Within r²SCAN, O in the Σ = 5 (310) symmetric tilt boundary of fcc Al, tilt axis [001] (0.99 solute atoms per nm²) (remark: this method missed its lab check) is found to have a solute segregation energy from its most stable site in bulk Al to the most favourable segregation site (negative for exothermic segregation) of -0.20 eV.